Computed values

r2SCAN run on LaRuNi (No. 74) finished: electron-phonon mass enhancement parameter λ = 0.407, average distance an electron travels between collisions at 300 K = 4.144 nm
r2SCAN+rVV10 run on V2Mn3Al (Cmmm) (remark: doubtful: it includes the strain energy of another functional's geometry) finished: ΔH_f = -0.34 eV per atom
PBEsol run on Ba2Ca2Ag4As3P (Cm) finished: polycrystalline transverse sound velocity = 2.367 km s⁻¹, θ_D from the mean sound velocity = 273.1 K
MGGAC run on VMoSi2 (Pmm2), on the lattice of TiMoSi2 finished: calculated band gap = 0.00 eV